compound, system, theory, remark, C_Q(¹⁷O) [MHz]
amorphous-phase InGaZnO4, "O atom (bonded to 2 In and 1 Ga; 2.97 Å from the defect) at an O vacancy holding one H (charge +1; as H on metal; the missing O was bonded to 2 Ga and 1 Zn; nearest metals Ga at 1.8 Å, Zn at 2.0 Å, Ga at 2.8 Å, Zn at 3.2 Å and In at 3.3 Å)", HSE06 on r2SCAN geometries, such values missed their lab check; a learned potential made the glass, 4.95